| Formula | Symmetry | Method | Volume [Å³/atom] |
|---|---|---|---|
| Cs3Cr2F12 | Cm | r²SCAN+U | 20.8 |